Simulation summary

crystal; space group; case; method; remark; result
α-quartz SiO2; -; N_O–C_O center, charge +1, atom: C with 1 N at 1.33 Å and 2 Si at 1.94 to 1.96 Å, part of the defect; r²SCAN; -; QTAIM atomic charge of C in the ground state -0.46 e
Mo(110) slab with a C2H5 adsorbate layer; -; in-plane cell area 1.12 nm²; rev-vdW-DF2; -; "integral formation energy per adsorbate at 6.2 nm⁻², CH4(g)/H2(g) references 0.80 eV; integral formation energy per adsorbate at 8.0 nm⁻², CH4(g)/H2(g) references 1.11 eV; integral formation energy per adsorbate at 8.9 nm⁻², CH4(g)/H2(g) references 1.34 eV"
tetragonal ZrO2 (P42/nmc) with cation sites 3.12% occupied by Si and O sites 1.56% vacant, uncompensated; -; σ = 0, single SQS configuration, Zr31SiO63; r²SCAN; not checked against measurements; "smallest of the three pseudocubic lattice parameters 5.082 angstrom; length of the middle pseudocubic axis 5.083 angstrom; longest pseudocubic lattice parameter 5.206 angstrom"
low-density a-InGaZnO4 model with ρ = 5.24 g·cm⁻³; -; "Zn atom (neighbours O at 1.89, 1.95, 1.97 and 2.03 Å; nearest metal Ga at 2.88 Å; 3.46 Å from the defect) at an O vacancy (charge +2; the missing O was bonded to 2 Ga and 1 Zn; nearest metals Ga at 2.2 Å, Zn at 2.3 Å, Ga at 2.6 Å, Zn at 3.0 Å and Ga at 3.3 Å)"; LAK on r2SCAN geometries; "such values missed their lab check; a learned potential made the glass; the structure isn't a minimum in HSE06; includes a lasting rearrangement of the glass"; "electric quadrupole interaction constant C_Q(⁶⁷Zn) 20.8 MHz; quadrupole asymmetry parameter η 0.76"
gaseous AuMe3(C2H4); -; -; ωB97M-V//PBE0-D3(BJ); -; multiplicity of the most stable spin state 1
gas-phase dissociative ionization e⁻ + AlCl2(NEt2) → AlCl(NEt2) + Cl⁺ + 2 e⁻; -; -; r2SCAN-D4//ωB97X-D3(BJ); not checked against measurements; thermochemical threshold at 0 K 18.02 eV
α-Al2O3; -; Ca_Al, total magnetic moment 3 μB for q = +2 and 2 μB for q = +1; DD-r2SCAN + one-dimensional multiphonon theory with HSE06 coupling; "the spin is unsure; the carrier changes its orbital on the way; from an extrapolated curve; such values missed their lab check badly, and real capture can be far faster"; direct multiphonon-emission cross section for valence-band hole capture at room temperature, q = +1 2.6e-18 cm²
bare Co(0001); -; "HfCl4 adsorbed on a full inhibitor layer of aniline (bound by aniline → C6H6N* + ½ H2; 2.0 per nm²), less one molecule per cell,, 1.47 nm² cell"; optB88-vdW//r2SCAN+rVV10; not checked against measurements; adsorption energy for molecular (undissociated) adsorption, negative if favourable -2.34 eV
otherwise hydrogen-terminated Si(110) surface; -; reaction Cl* + H* → HCl(g) (recombinative desorption) at two top atoms that surface each other across a trough (Si-Cl and Ge-H), A = 1.25 nm² per surface cell; HSE06-D3(BJ)//r2SCAN+rVV10; r2SCAN+rVV10 missed its lab check on barriers; "ΔE‡ 2.71 eV; reverse reaction barrier relative to the adsorbed product state 0.09 eV; overall activation energy, largest rise from any state to a later one, with desorption included 2.87 eV"
diamond cubic Si; -; H_i–Au_Si center, charge +1, spin 1/2, about C1 symmetry, nucleus: Au with 1 H at 1.73 Å and 4 Si at 2.36 to 2.60 Å, part of the defect, 2.49 Å from the atom with the most spin; PBEsol on HSE06 geometries; "transition-metal guests' couplings missed their lab check; rough, as it's sensitive to the k-mesh"; "¹⁹⁷Au isotropic hyperfine coupling constant -10.9 MHz; b(¹⁹⁷Au) (A∥ = A_iso + 2b) 13.4 MHz"
amorphous In-Ga-Zn oxide (In:Ga:Zn = 10:1:1); -; "O atom (of a hydroxyl; neighbours In at 2.15 Å (which has 5 O), In at 2.17 Å (6 O), In at 2.35 Å (5 O); H at 0.986 Å; 0.99 Å from the defect) at interstitial H (charge -1; as a hydroxyl; nearest metals In at 2.4 Å, In at 2.5 Å, In at 2.6 Å, In at 2.7 Å and In at 2.9 Å)"; r²SCAN; "such values missed their lab check; a learned potential made the glass; the structure isn't a minimum in HSE06; it may ionize in a larger cell; metals trap two of the electrons, and in HSE06 such forms are almost never as stable as charge +1; includes a lasting rearrangement of the glass"; "¹⁷O NMR quadrupolar coupling parameter C_Q -5.37 MHz; quadrupole asymmetry parameter η 0.30"
In2O3 in the amorphous phase; -; O atom (bonded to 4 In at 2.10 to 2.51 Å), melt-quench model no. 3, without defects; r²SCAN; "such values missed their lab check; a learned potential made the glass"; "¹⁷O NMR quadrupolar coupling parameter C_Q 3.16 MHz; quadrupole asymmetry parameter η 0.21"
reaction Ir(MeCp)(cod)* → Ir(cyclo[C(CH2)CHCHCHCH])(cod)* + H* on Ir(111) precovered with 1.2 (MeCp) per nm²; -; 1.61 nm² cell, cod: 1,5-cyclooctadiene; harmonic transition-state theory on rev-vdW-DF2; "this method missed its lab check on clean surfaces' barriers; any barrier to entering the layer is left out; may be too fast, as any rise to the separated fragments isn't counted"; log10 of the reactive sticking probability at 300 °C, assuming no blocking by the layer -2.1
unsupported 6-cation-layer HfO2 (101) slab cleaved from the tetragonal P42/nmc phase; -; indexed on a 3.6 × 3.6 × 5.2 Å cell, bare, doped with 1 Ta for Hf and 1 N for O per 45 Å² cell, dopants in the outermost cation layer; r2SCAN+rVV10; "not checked against measurements; the doped film is only metastable"; "solution energy (taking up monoclinic TaON and giving off monoclinic HfO2) 0.339 eV per Ta; doping-induced change in the vacuum level difference (dopant-side surface minus opposite surface) 0.07 eV"
Al on W's site in amorphous WN; -; mean over sites; r²SCAN; "not checked against measurements; a learned potential made the glass; only 2 sites gave a value; sites were chosen for an easy hop of the host's atom"; Em into a neighbouring V_W 0.38 eV
4H-SiC; P63mc; P on Si's site next to a vacancy of Si, 4H polytype, charge -3, on the Si site with 4 C at 1.88 to 1.89 Å and the Si site with 4 C at 1.89 to 1.90 Å, atom: P with 4 C at 1.69 to 1.85 Å, part of the defect; r²SCAN; -; QTAIM atomic charge of P in the ground state 2.37 e
amorphous SiCN:H with a hydrogen content of 21 at.% (simulation cell Si46N32C26H28); -; reaction Si-H + NH3 → Si-NH2 + H2 of one molecule with one Si-H bond, at a representative 1.48 Å Si–H bond, with the attacked Si coordinated by 1 H, 1 N and 2 C, and the leaving H by 1 Si; r2SCAN+rVV10; "the glass is a bond-switching model; this glass's gap and easiest reactions may be those of defects"; "ZPE(pre-reaction complex) − ZPE(free molecule) − ZPE(empty glass) 0.07 eV; ΔE_ZPE at the TS (vs. free gas + empty glass) -0.04 eV; reaction zero-point correction ΔZPE (vs. free gas and empty glass, by-product outgassed) -0.16 eV"
rutile cell of 16 TiO2 formula units with 2 Ti replaced with Al and 1 O atom removed; -; (101) film, biaxial strain ε = +1%, minimum-energy configuration among those sampled, P1, ideal rutile coordinate system; GGA-PBEsol; "not checked against measurements; the rutile cell can't hold a distortion that may lower it; for one orientation of the dopants"; "a-axis length 4.605 angstrom; b 4.626 angstrom; lattice parameter c 2.927 angstrom; V per formula unit 31.17 Å³; largest departure of a unit-cell angle from 90° 1.1 deg"
orthorhombic Hf0.5Zr0.5O2 film between (001)-oriented tungsten electrodes; -; model's 5 Hf atoms bonded to six O in the orthorhombic Hf0.5Zr0.5O2 in a stack; PBEsol on r2SCAN geometries; "atoms' shifts narrowly missed their lab check; one small model of the interface; the shift's zero is unsure by a few tenths of an eV; the frozen core made Hf's shifts 21% too large in test molecules"; "mean initial-state Hf 4f binding-energy shift (relative to the mean line 3 to 5.5 Å from the metal in the orthorhombic Hf0.5Zr0.5O2) -0.19 eV; lowest initial-state Hf 4f binding-energy shift (relative to the mean line 3 to 5.5 Å from the metal in the orthorhombic Hf0.5Zr0.5O2) -0.34 eV; highest initial-state Hf 4f binding-energy shift (relative to the mean line 3 to 5.5 Å from the metal in the orthorhombic Hf0.5Zr0.5O2) -0.10 eV"
amorphous In-Ga-Zn oxide (In:Ga:Zn = 1:1:2); -; "Zn atom (bonded to 4 O; 3.79 Å from the defect) at an O vacancy holding one H (charge +1; as H on metal; the missing O was bonded to 1 In, 1 Ga and 2 Zn; nearest metals Zn at 1.9 Å, Ga at 1.9 Å, In at 2.2 Å, Zn at 2.4 Å and In at 3.4 Å)"; r²SCAN; "such values missed their lab check; a learned potential made the glass"; "electric quadrupole interaction constant C_Q(⁶⁷Zn) 35.5 MHz; quadrupole asymmetry parameter η 0.75"
the gas-phase protolysis Rh(C2H4)2(acac) + HCOOH → Rh(C2H4)2(HCOO) + Hacac; -; Hacac: acetylacetone (enol), acac: acetylacetonate; ωB97M-V//ωB97X-D3(BJ); -; "quantum tunnelling correction factor at 100 °C from the Eckart model for the highest transition state 1; quantum tunnelling correction factor at 200 °C from the Eckart model for the highest transition state 1; quantum tunnelling correction factor at 300 °C from the Eckart model for the highest transition state 1; quantum tunnelling correction factor at 400 °C from the Eckart model for the highest transition state 1"
gaseous CHF2O; -; name: difluoromethoxy radical; PBE0-D3(BJ)//ωB97X-D3(BJ); this method's mean absolute error is over its lab check's limit; adiabatic electron affinity EA_ad 3.54 eV
Mo5Si3; I4/mcm; (110)-oriented surface, outer planes as cut: Mo2/Si/Mo2/Mo2Si2 at depths of 0.0/0.1/1.0/2.4 Å, axes: 9.7 × 9.7 × 4.9 Å; r2SCAN+rVV10//rev-vdW-DF2; not checked against measurements; surface formation energy (at mid-range chemical potentials) 3.25 J/m²
reaction in which H2SO5 oxidizes the Si-Si bond of the silicon model cluster SiH2(SiH3)-SiH3 in water; -; concerted oxidation pathway, 3 extra explicit waters, 1 mol L⁻¹ pre-associated etchant; ωB97M-V/C-PCM//B3LYP-D4; this method missed its lab check; "overall free-energy barrier ΔG‡ (25 °C, largest climb from the reactants or any earlier minimum) 145.1 kJ/mol; log10 k (Eyring, per bond, k in s⁻¹, 25 °C, 1 M preassociated etchant) -12.6"
amorphous In-Ga oxide (In:Ga = 1:5); -; "O atom (bonded to 3 Ga; 3.19 Å from the defect) at interstitial H (charge -1; as a hydroxyl; nearest metals Ga at 2.6 Å, Ga at 2.6 Å, In at 2.8 Å, Ga at 3.1 Å and Ga at 3.1 Å)"; r²SCAN; "not checked against measurements; a learned potential made the glass; metals trap two of the electrons, and in HSE06 such forms are almost never as stable as charge +1; without the cell's charged background, about 0.2 eV higher per unit of positive charge; with the core hole its sign may differ"; "initial-state oxygen 1s core-electron binding energy minus its mean value in the film without defects 0.23 eV; defect-induced initial-state shift in the O 1s binding energy of the same atom 0.04 eV"
gaseous SiOF(OH); -; name: fluoro(hydroxo)oxosilicon; ωB97X-D3(BJ); -; "shortest Si–O bond length (central atom to ligand) 1.506 angstrom; longest centre–ligand distance r_max(Si–O) 1.612 angstrom; interatomic distance d(Si-F) 1.572 angstrom; smallest F–Si–O bond angle 104 deg; largest ∠F–Si–O 127 deg; O–Si–O angle 129 deg"
CH3CH2C(ads) on PtSi(011) (b < a < c setting) with outermost Si layer; -; -; rev-vdW-DF2; "this method missed its lab check; the surface itself rearranges"; formation energy referenced to gas-phase CH4 and H2 3.00 eV
CH2C(O)CHNCH* + O* -> CH2C(O)CHNC* + OH* on Cu (111); -; -; harmonic transition-state theory on optB88-vdW//rev-vdW-DF2; the same calculation in rev-vdW-DF2 missed its lab check on barriers; "200 °C forward rate constant per site at unit coverages, log10(k/s⁻¹) 10.6; 300 °C forward rate constant per site at unit coverages, log10(k/s⁻¹) 11.0; 400 °C forward rate constant per site at unit coverages, log10(k/s⁻¹) 11.3; lg(k_rev/s⁻¹) at 300 °C, site-normalised, unit coverages 7.0"
hydroxylated monoclinic HfO2(-111), with 2.3 terminal OH and 2.3 bridging OH per nm²; -; "C atom (bonded to 2 H, C and Ru; one of 2 alike) of intact adsorbed tricarbonyl(2,3-dimethylbutadiene)ruthenium, coverage 0.76 per nm²"; PBEsol ΔSCF on r2SCAN+rVV10 geometries; its lab check passed, but had no case like this; C 1s XPS peak position on a binding-energy scale zeroed at the adsorbate-free surface's vacuum level and calibrated with one measured line 289.87 eV
AlSb; F-43m; intrinsic-type stacking fault on the (111) plane, n = 2×10²⁰ cm⁻³; LDA on r2SCAN geometries; not checked against measurements; fault energy per unit area 22.4 mJ/m²
layer of atomic oxygen adsorbed on silicon-terminated TiSi(210) (cell axes ordered b < c < a); -; in-plane cell area 0.97 nm²; r2SCAN+rVV10//rev-vdW-DF2; "not checked against measurements; may be too high, as it was run without spin"; "mean energy of formation per adsorbate from O2(g) at 1.0 per nm² -4.12 eV; mean energy of formation per adsorbate from O2(g) at 4.1 per nm² -4.08 eV; mean energy of formation per adsorbate from O2(g) at 6.2 per nm² -4.04 eV; mean energy of formation per adsorbate from O2(g) at 8.2 per nm² -4.00 eV"
gaseous SnMe(OH)2; -; name: dihydroxo(methyl)tin; B2GP-PLYP-D3(BJ)//ωB97X-D3(BJ); not checked against measurements; "vertical IE 8.12 eV; adiabatic ionisation energy 7.19 eV; vertical electron affinity 1.66 eV; adiabatic electron affinity EA_ad 2.29 eV; first VDE of the corresponding monoanion 2.75 eV"